At the DFT (LDA) level, rhombohedral CuInSn [R3̄m] shows a calculated E_g of 0.00 eV.
According to DFT-r2SCAN, monoclinic Ca₂N₂S [C2/c] has a cell volume per atom of 17.5 A^3/atom.
According to DFT-r2SCAN, rhombohedral NiGaGe₂O₆ [R3] has a net magnetization of 0.18 μ_B/atom.
According to optB88-vdW, orthorhombic MgSc₃O [Cmcm] has a calculated E_g of 0.00 eV.
At the DFT-PBEsol level, orthorhombic RuNi₅ [Amm2] ((010)-plane biaxial strain: +3.6%) shows a lattice constant a of 4.205 Å, a cell parameter along the b axis of 2.438 Å, a lattice parameter c of 13.45 Å, a ρ_calc of 9.502 g/cc, a mean nearest-neighbour distance of 2.438 Å and a minimum first-shell coordination distance d_min of Ni of 2.438 Å.
According to MS-PBEl, cubic CS₂ [Pa3̄] (pressure: 1.5 GPa) has a calculated smallest valence-to-conduction band gap at the same k-point of 3.272 eV.
At the DFT (LDA) level, cubic Ti₂Pt₆B [Fm3̄m] (remark: doubtful: it includes the strain energy of another functional's geometry) shows an enthalpy of formation of -0.57 eV atom⁻¹.
At the GW (G0W0@PBE) level, tetragonal KTlCl₄ [I4₁/a] shows a calculated E_g of 4.95 eV.